DFT results

Formula; Symmetry; Functional; Remark; Result; observed
LaPt2Be2; I4/mmm; r2SCAN; -; enthalpy of formation -0.85 eV/atom; -
La2Rh2PbSn3; Amm2; r2SCAN; -; "ρ 8.55 g/cm^3; decomposition energy ΔEd (compound minus competing phases) 62 meV atom⁻¹; cohesive energy (E_coh) 4.66 eV/atom; electronic density of states at the Fermi level N(EF) 0.45 per eV per atom"; -
Al1 Cu1 K2 P2; Ibam; DD-r2SCANH with spin-orbit coupling; -; offset of the lowest direct gap above the band gap computed with DD-r²SCANH 0.03 eV; -
CdBeSiO4; I-4; r2SCAN; -; enthalpy of formation -2.50 eV/atom; -
MnF3 (manganese trifluoride); C2/c; r2SCAN+U; -; "highest magnetic moment on any atom 3.31 Bohr magnetons; magnetic polarization J 0.92 T; min(E_non-FM) − EFM 9 meV per magnetic atom"; ordered moment = 4 μB (monoclinic, for Mn, neutron diffraction)
Br6 Ga2 I1 Li1; P21; r2SCAN+rVV10; -; bulk elastic modulus 10 GPa; -
SrRu3Rh3As4; P-6m2; PBE; -; cell volume per atom 16.0 A^3/atom; -
Cs18 Cu5 O6 Te6; P1; r2SCAN; the magnetic order is undecided; "highest magnetic moment on any atom 0.18 Bohr magnetons; magnetic polarization J 0.01 T; min(E_non-FM) − EFM 0.0 meV per magnetic atom"; -
Ag1 F4; Cmc21; PBE; -; enthalpy of formation -0.78 eV/atom; -
Ag1 Ca1 Lu1 Te3; Imm2; r2SCAN; -; theoretical smallest valence-to-conduction band separation at the same k-point 1.51 eV; -
F5 Fe1 Ni2 O1; I41md; r2SCAN+U; the magnetic order is undecided; net magnetization 0.00 μB per atom; -
As2 Ga1 K1 Mn1; I-4m2; r2SCAN; -; enthalpy of formation -0.58 eV/atom; -